First-principles data

* *CNH2 → *CNH + *H on the Al/Rh-terminated RhAl(110) facet: harmonic transition-state theory on r2SCAN+rVV10//rev-vdW-DF2 (remark: the same calculation in rev-vdW-DF2 missed its lab check on barriers; a much lower path may exist) log10 of the forward rate constant in s⁻¹ at 200 °C -0.2, log10 of the forward rate constant in s⁻¹ at 300 °C 2.1, log10 of the forward rate constant in s⁻¹ at 400 °C 3.7, log10 of the reverse reaction rate per site in s⁻¹ at unit coverages and 300 °C -2.4
* the gas-phase dissociative electron attachment e⁻ + TaCl5(NMe3) → TaCl4(NMe3) + Cl⁻: ωB97M-V//ωB97X-D3(BJ) (remark: not checked against measurements) E_th (thermochemical, 0 K) -0.22 eV
* the gas-phase dissociative ionization e⁻ + SiEtF3 → SiEtF2⁺ + F + 2 e⁻: CCSD(T)//ωB97X-D3(BJ) (remark: not checked against measurements) E_th (thermochemical, 0 K) 14.59 eV
* gas-phase reaction W(CO)5(N2)⁻ (weakly bound complex) → W(CO)5⁻ + N2: ωB97M-V//ωB97X-D3(BJ) (remark: not checked against measurements) energy of dissociation at 0 K 0.04 eV
* surface reaction Al(Me-amd)(C2H5)(ads) → Al(Me-amd)(ads) + C2H5(ads) on IrAl(110) (Al/Ir termination), Me-amd: N,N'-dimethylacetamidinate: r2SCAN+rVV10//rev-vdW-DF2 (remark: this method puts whole depositions too far uphill) ΔE_rxn (species adsorbed separately) -0.19 eV
* InP in F-43m, in shear on (111) along [11-2], other stresses relaxed: r2SCAN modulus of rigidity at low strain 26.8 GPa
* gas-phase ion-pair dissociation e⁻ + (CF3)2C=CH2 → (CF3)2CCH⁺ + H⁻ + e⁻, parent molecule: hexafluoroisobutene: B2GP-PLYP-D3(BJ)//ωB97X-D3(BJ) (remark: not checked against measurements) E_th (thermochemical, 0 K) 14.02 eV
* bixbyite In2O3, Si_O: HSE06 (remark: this charge state isn't settled) r_min(Si–O), charge state q = +6 1.62 Å, displacement of Si from the lattice site in charge state +6 1.95 Å, r_min(Si–O), charge state q = +5 1.62 Å, displacement of Si from the lattice site in charge state +5 1.96 Å, r_min(Si–O), charge state q = +4 1.62 Å, displacement of Si from the lattice site in charge state +4 2.67 Å
* gas-phase ion-pair formation e⁻ + Ru(C4H6)(CO)3 → Ru(CO)3⁻ + 1,3-C4H6⁺ + e⁻, ligand: butadiene: ωB97M-V//ωB97X-D3(BJ) (remark: not checked against measurements) E_th (thermochemical, 0 K) 9.95 eV
* RuAl in Pm-3m, #221, interstitial H (H_i) diffusion: PBEsol on rescaled r2SCAN geometries (remark: not checked against measurements) migration barrier for 3D diffusion without ZPE correction 0.18 eV, 3D diffusion barrier with r2SCAN zero-point correction 0.12 eV
* neutral Ru atom interacting with a neutral Os atom in vacuum, lowest electronic state found, spin-unrestricted: scalar-relativistic PBE0 (remark: unlike r2SCAN's) number of spin-up minus spin-down electrons with the atoms 1.6 Å apart 0.00, number of spin-up minus spin-down electrons with the atoms 1.8 Å apart 0.00
* alpha-quartz SiO2 in P3221, #154, Sb_Si, charge -1, atom: O with 1 Si at 1.58 Å and 1 Sb at 2.08 Å, 2.1 Å from the defect: r2SCAN ground-state Bader charge of O -1.50 e, change in O Bader charge relative to the perfect crystal 0.12 e
* the gas-phase ligand exchange ZrF4 + SiH3N(CH3)2 → Zr(N(CH3)2)F3 + SiH3F: collision-limit rate theory on PW6B95-D3(BJ)//ωB97X-D3(BJ) (remark: not checked against measurements; no saddle was found, and the real rate may be far lower; a second search found a slower path, over a saddle) log10 of an upper limit on the rate constant (cm³ molecule⁻¹ s⁻¹) at 100 °C in the high-pressure limit -11.9, log10 of an upper limit on the rate constant (cm³ molecule⁻¹ s⁻¹) at 200 °C in the high-pressure limit -11.3, log10 of an upper limit on the rate constant (cm³ molecule⁻¹ s⁻¹) at 300 °C in the high-pressure limit -11.0, log10 of an upper limit on the rate constant (cm³ molecule⁻¹ s⁻¹) at 400 °C in the high-pressure limit -10.7
* clean (0001) facet of Ru, reaction [S]* + HfCl4 → Cl* + [S]HfCl3* at a full inhibitor layer of benzenethiol (bound by PhSH → C6H5* + S* + ½ H2; 1.9 per nm²), 1.57 nm² cell: rev-vdW-DF2//r2SCAN+rVV10 (remark: not checked against measurements; the separated products may be too high) reaction energy from the separated reactants to the separated products 4.48 eV
* Si32C16O48H32 model of organosilicate glass (SiCOH) in which one bridge in four is CH2, one Ar atom, at one cell's lowest site, centred 3.32 Å from the nearest atom of the undisturbed glass, closest contact Ar to H 3.33 Å: PBE0-D3(BJ) on r2SCAN+rVV10 geometries (remark: not checked against measurements; the glass is a bond-switching model) solution energy E_sol (gas-phase reference, negative = bound) -0.23 eV
* zinc blende SiGe, B_i, an ordered alloy, net spin 1 μB at charge 0 and 0 μB at charge -1, in a metastable form at charge -1: HISS (remark: one charge is never the lowest (negative U); a lower electronic state was found; such values missed their lab check) structural relaxation energy of the q = 0 state from the atomic positions of the q = -1 state 0.30 eV, Huang–Rhys factor for lattice relaxation after the charge-state change -1 → 0, evaluated in charge state 0 26, effective harmonic phonon energy of the q = 0 potential energy curve in the 0/-1 configuration coordinate diagram 11 meV, structural relaxation energy of the q = -1 state from the atomic positions of the q = 0 state 0.29 eV, Huang–Rhys factor for lattice relaxation after the charge-state change 0 → -1, evaluated in charge state -1 19, effective harmonic phonon energy of the q = -1 potential energy curve in the 0/-1 configuration coordinate diagram 16 meV